Within DFT-r2SCAN, CrGe2 in I4/mmm is found to have a largest atomic magnetic moment of 2.93 μB, a saturation magnetization of 0.00 T, a Fermi-level spin polarization magnitude of 0.00 % and a lowest energy among non-FM spin configurations, referenced to FM of -16 meV per magnetic atom.

N4Sc3V in P6_3/mmc, #194 was studied in DFT-r2SCAN, where its largest atomic magnetic moment equals 0.70 μB, its saturation magnetization equals 0.00 T and its lowest energy among non-FM spin configurations, referenced to FM equals -20 meV per magnetic atom.

Within r2SCAN+rVV10, OsW2Te4 in C2/m (remark: the magnetic order is undecided) is found to have a largest atomic magnetic moment of 0.28 μB, a saturation magnetization of 0.00 T, a Fermi-level spin polarization magnitude of 0.00 % and a lowest energy among non-FM spin configurations, referenced to FM of -3 meV per magnetic atom.

Within r2SCAN+U, Cu2LaO4 in C2/m, #12 is found to have a largest atomic magnetic moment of 0.63 μB, a saturation magnetization of 0.00 T and a lowest energy among non-FM spin configurations, referenced to FM of -14.1 meV per magnetic atom.

Cu2FeAlO4 in P-3m1 was studied in r2SCAN+U, where its largest atomic magnetic moment equals 3.97 μB, its saturation magnetization equals 0.00 T and its lowest energy among non-FM spin configurations, referenced to FM equals -3 meV per magnetic atom.

Within DFT-r2SCAN, As2Fe2Mn3S in I4/mmm, #139 is found to have a largest atomic magnetic moment of 4.30 μB, a saturation magnetization of 0.09 T, a Fermi-level spin polarization magnitude of 92 % and a lowest energy among non-FM spin configurations, referenced to FM of -120 meV per magnetic atom.

Au2GeNiO4 in P2/m, #10 was studied in r2SCAN+U, where its largest atomic magnetic moment equals 1.68 μB, its saturation magnetization equals 0.00 T and its lowest energy among non-FM spin configurations, referenced to FM equals -5 meV per magnetic atom.

Within r2SCAN+U+rVV10, CuNi3O4 in I4/mcm is found to have a largest atomic magnetic moment of 1.66 μB, a saturation magnetization of 0.00 T and a lowest energy among non-FM spin configurations, referenced to FM of -88 meV per magnetic atom.

Within r2SCAN+U, B2MoNiO6 in R-3, #148 is found to have a largest atomic magnetic moment of 1.72 μB, a saturation magnetization of 0.00 T and a lowest energy among non-FM spin configurations, referenced to FM of -46 meV per magnetic atom.

Within DFT-r2SCAN, Fe3GaGeTe3 in R3m, #160 (remark: the magnetic order is undecided) is found to have a largest atomic magnetic moment of 2.80 μB, a saturation magnetization of 0.44 T, a Fermi-level spin polarization magnitude of 32 % and a lowest energy among non-FM spin configurations, referenced to FM of 0.0 meV per magnetic atom.

Within r2SCAN+U, Mg10Ni9O21 in P-3c1, #165 (remark: the magnetic order is undecided) is found to have a largest atomic magnetic moment of 1.68 μB, a saturation magnetization of 0.31 T and a lowest energy among non-FM spin configurations, referenced to FM of -31.8 meV per magnetic atom.

HfO6V3 in P1, #1 was studied in r2SCAN+U (remark: the magnetic order is undecided), where its largest atomic magnetic moment equals 1.87 μB and its saturation magnetization equals 0.00 T.